Simulation summary

r2SCAN+rVV10 run on isolated slab with 5 metal-atom layers built from bulk ferroelectric Pca21 ZrO2 in the (011) orientation, polar axis: c, adsorbates: none (remark: not checked against measurements; includes the effect of the field from its faces' net charge; it may have no barrier to the lower form; only metastable) finished: surface excess stress per side of the slab, parallel to the 5.27 Å cell axis (negative if compressive) = -0.39 N/m, excess stress per surface transverse to the 5.27 Å cell edge (positive values tensile) = 3.35 N/m, unsigned excess shear stress τ per film face along the cell's 5.27 Å side = 1.41 N/m